DFT results

Within r2SCAN, CsNa₂SbO₄ (I-42m, #121) is found to have a Sb–O nearest-neighbor distance of 1.89 Å, a Na–O nearest-neighbor distance of 2.39 Å and a Cs–O nearest-neighbor distance of 2.95 Å.

Within r²SCAN+rVV10, Ba2Pt4AgBi3 (P-4m2) is found to have a Pt–Bi nearest-neighbor distance of 2.72 Å, a Pt–Ag nearest-neighbor distance of 2.75 Å and a Ba–Ag nearest-neighbor distance of 3.59 Å.

NbPdS₂ (P6₃/mmc, #194) was studied in r2SCAN, where its Pd–S nearest-neighbor distance equals 2.29 Å and its Nb–S nearest-neighbor distance equals 2.46 Å.

Ni2RuPtAl4 (R-3m) was studied in r2SCAN, where its Ni–Al nearest-neighbor distance equals 2.50 Å, its Ru–Al nearest-neighbor distance equals 2.53 Å and its Pt–Al nearest-neighbor distance equals 2.57 Å.

Within r²SCAN+rVV10, C₁₀H₁₅CuN₃O₄ (P-1, #2) is found to have a N–H nearest-neighbor distance of 1.02 Å, a H–C nearest-neighbor distance of 1.08 Å, a C–O nearest-neighbor distance of 1.26 Å, a N–C nearest-neighbor distance of 1.33 Å and a Cu–O nearest-neighbor distance of 1.96 Å.

Al₂SnOCl₆ (P2₁/c, #14) was studied in r²SCAN+rVV10, where its Al–O nearest-neighbor distance equals 1.76 Å, its Al–Cl nearest-neighbor distance equals 2.11 Å and its Sn–Cl nearest-neighbor distance equals 2.62 Å.

Na₂CeSbS₄ (P2/m, #10) was studied in r2SCAN, where its Sb–S nearest-neighbor distance equals 2.77 Å, its Ce–S nearest-neighbor distance equals 2.85 Å and its Na–S nearest-neighbor distance equals 2.91 Å.

Sr₃CaSb₂ (Ibam, #72) was studied in r²SCAN+rVV10, where its Ca–Sb nearest-neighbor distance equals 3.37 Å and its Sr–Sb nearest-neighbor distance equals 3.39 Å.

Within r²SCAN+rVV10, Ag₅MnCl₁₂ (C2/m, #12) is found to have a Mn–Cl nearest-neighbor distance of 2.29 Å and an Ag–Cl nearest-neighbor distance of 2.41 Å.

Within r²SCAN+rVV10, K3PmTb2Te6 (C2/m) is found to have a Tb–Te nearest-neighbor distance of 3.10 Å, a Pm–Te nearest-neighbor distance of 3.15 Å and a K–Te nearest-neighbor distance of 3.45 Å.

SrPtGa₃ (I4mm, #107) was studied in r2SCAN, where its Pt–Ga nearest-neighbor distance equals 2.50 Å and its Sr–Ga nearest-neighbor distance equals 3.29 Å.

Within r2SCAN, CdAsO2F (P21/m) is found to have an As–O nearest-neighbor distance of 1.77 Å and a Cd–F nearest-neighbor distance of 2.17 Å.

Within r2SCAN, Co₃Si₂ (P-3m1, #164) is found to have a Co–Si nearest-neighbor distance of 2.25 Å.

Within r2SCAN, ScTiCu4GaAl (P4/mmm) is found to have a Cu–Al nearest-neighbor distance of 2.57 Å, a Ti–Cu nearest-neighbor distance of 2.57 Å, a Cu–Ga nearest-neighbor distance of 2.67 Å and a Sc–Cu nearest-neighbor distance of 2.67 Å.

Ca₂FeWO₆ (P1, #1) was studied in r²SCAN+U, where its W–O nearest-neighbor distance equals 1.89 Å, its Fe–O nearest-neighbor distance equals 2.02 Å and its Ca–O nearest-neighbor distance equals 2.30 Å.

Within r2SCAN, Y2RuRhAl (Imm2) is found to have a Ru–Al nearest-neighbor distance of 2.50 Å, a Rh–Al nearest-neighbor distance of 2.53 Å and an Y–Rh nearest-neighbor distance of 2.95 Å.